Calculated properties

| Crystal | Case | Functional | Remark | Result |
|---|---|---|---|---|
| a-In$_2$O$_3$ | reaction In-O + NH3 → In-NH2 + H-O of one molecule with one In-O bond, at one 2.16 Å bond picked as typical, with the attacked In bonded to 6 O, and the leaving O to 4 In at angles of 100°, 110° and 127° to the bond, before the molecule comes | r²SCAN+rVV10 | a learned potential made the glass | attacked-In Bader charge 1.92 e; leaving O Bader charge -1.28 e |
| a-InGaZnO$_4$ | reaction In-O + NH3 → In-NH2 + H-O of one molecule with one In-O bond, at one 2.14 Å bond picked as typical, with the attacked In bonded to 6 O, and the leaving O to 1 Ga and 2 In at angles of 120° and 131° to the bond, in the product | r²SCAN+rVV10 | a learned potential made the glass; other bonds change too | attacked-In Bader charge 1.88 e; leaving O Bader charge -1.32 e; Bader charge q of the N from the incoming molecule -1.31 e; atoms-in-molecules (AIM) net charge of the transferred hydrogen 0.61 e |